First-principles data

reaction Ir(EtCp)(chd)* + H* → Ir(chd)* + EtCpH* on Ir(100), EtCpH: 1-ethylcyclopentadiene, chd: 1,3-cyclohexadiene by harmonic transition-state theory on rev-vdW-DF2 (remark: this method missed its lab check on barriers; an adsorbed state has a lower form, perhaps behind a barrier; only an estimate, as no saddle converged) → log10 of the site-normalized forward rate constant in s⁻¹ at unit coverages, 200 °C 11.3, log10 of the site-normalized forward rate constant in s⁻¹ at unit coverages, 300 °C 11.4, log10 of the site-normalized forward rate constant in s⁻¹ at unit coverages, 400 °C 11.4
HCHO* → CH2* + O* on Rh(111) precovered with 1.3 hfac nm⁻², 1.57 nm² cell, hfac: hexafluoroacetylacetonate by harmonic transition-state theory on RPBE//rev-vdW-DF2 → log₁₀ of the forward rate constant kf (s⁻¹) at 200 °C 2.1, log₁₀ of the forward rate constant kf (s⁻¹) at 300 °C 4.0, log₁₀ of the forward rate constant kf (s⁻¹) at 400 °C 5.4, log10 kb (s⁻¹ per site, unit coverages) at 300 °C 2.2
reaction Ru(dmpd)2* → Ru(CH3C(CH2)CHC(CH2)CH2)(dmpd)* + H* on Ru(10-15) precovered with 11.8 H per nm², 1.69 nm² cell, dmpd: 2,4-dimethylpentadienyl by harmonic transition-state theory on RPBE//rev-vdW-DF2 (remark: an adsorbed state may be short-lived; may be too fast, as any rise to the separated fragments isn't counted; the reactant is unbound in this method, so this means little) → log₁₀ of the forward rate constant kf (s⁻¹) at 200 °C 4.8, log₁₀ of the forward rate constant kf (s⁻¹) at 300 °C 6.3, log₁₀ of the forward rate constant kf (s⁻¹) at 400 °C 7.3
H2O2* dissociation to OOH* + H* on CO/Mo(110) with 12.5 CO species/nm², 1.12 nm² cell by harmonic transition-state theory on RPBE//rev-vdW-DF2 (remark: the barrier may be far too high, as the path may not begin at the reactant's lowest pose; only an estimate, as no saddle converged; may be too fast, as any rise to the separated fragments isn't counted; a reactant or product has no intact minimum; the reactant is unbound in this method, so this means little) → log₁₀ of the forward rate constant kf (s⁻¹) at 200 °C 8.2, log₁₀ of the forward rate constant kf (s⁻¹) at 300 °C 9.1, log₁₀ of the forward rate constant kf (s⁻¹) at 400 °C 9.7